{"formula": "H_i in the interfacial region of GeO2 on Ge(111)", "case": "amorphous GeO2 layer, 5.8 Å away from interface 1, bonded to 1 oxygen atom(s) when the charge is +1 and 1 when it is -1", "xc": "HISS", "remark": "one site in one model; one charge is only metastable; includes a wider rearrangement of the stack; the H stays a proton, with its electrons on the stack's own atoms; its depth differs with its charge; the same calculation in HSE06 missed its lab check", "transition level above valence band of Ge (+1/0) [eV]": 1.53, "transition level above valence band of Ge (+1/-1) [eV]": 1.08}